First-principles data

Q: What does DFT (r2SCAN) give for BaHf4O9 [Pmmn] (remark: doubtful: two programs disagree under PBEsol)?
A: The E_f is -3.78 eV per atom.

Q: What does DFT (PBEsol) give for Mg3Mn3Se2Te4 [P3m1]?
A: The largest local spin magnetic moment μ_spin is 4.164 μB.

Q: What does DFT (LDA) give for Sn2Pb7Si [Cm] (at 2 GPa)?
A: The V/N is 34.7 Å3/atom.

Q: What does PBEsol+D3(BJ) give for MgZnS2 [Pmc21] (-3.6% uniaxial strain along [010])?
A: The conduction-band effective mass is 0.21 m_e.

Task: estimate the MS-B86bl result for Pd7PbP2 [I4/mmm] (+1.2% biaxial strain in the (001) plane) (remark: doubtful).
Answer: electronic density of states near the Fermi level (within about 0.2 eV) 0.443 states/eV per atom

Task: estimate the HSEsol result for ordered Sb2S0.5Se0.5Te2 [Cm].
Answer: theoretical Eg^dir 0.671 eV

Task: estimate the DFT (PBEsol) result for Cu2ZnSnSe3Te [Cm].
Answer: a 8.186 Å, b-axis lattice constant 8.140 Å, cell parameter along the c axis 7.053 Å, mass density 5.850 g/cm3, mean nearest-neighbor separation 2.442 Å and conventional unit cell angle β 125.3 deg

Q: What does DFT (PBEsol) give for TiCoNi2 [P4/mmm] (+2% biaxial strain in the (001) plane)?
A: The V/N is 11.4 Å3/atom.